DFT results

- Cs<sub>3</sub>Ag<sub>2</sub>HgF<sub>9</sub> (space group P-3m1): HSE06 calculated E<sub>g</sub> (direct) 0.24 eV